Calculated properties

r2SCAN+D3(BJ) predicts that a two-dimensional structure of V2CS2 in P-3m1 (number of layers: 1) has a workfunction of 5.62 eV.
HISS predicts that a NbTaCr2C4(11-20) slab in R-3m (d_slab = 7.7 Å) has a workfunction of 4.39 eV.